Calculated properties

We ran r2SCAN on ordered Sn0.25Ge0.75 (P-4m2) and found that its magnetic moment is 0.00 μB per atom. We ran r2SCAN on RaMn2P2 (I4/mmm) and found that its magnetic moment is 0.00 μB per atom. When Hf4BN2 (Cmcm) is calculated with r2SCAN, the magnetic moment is 0.00 μB per atom. We ran HSE06 on YCuW2O8 (P2/c) and found that its magnetic moment is 0.00 μB per atom. We ran r2SCAN+rVV10 on HoPtSb (F-43m) (remark: 4f moments left out) and found that its magnetic moment is 0.00 μB per atom. We ran r2SCAN+rVV10 on Ag3SbTe4 (I-42m) and found that its magnetic moment is 0.00 μB per atom. We ran HSE06 on beta-hafnium molybdate (C2/c) and found that its magnetic moment is 0.00 μB per atom. When monoclinic lithium metatitanate is calculated with r2SCAN, the magnetic moment is 0.00 μB per atom.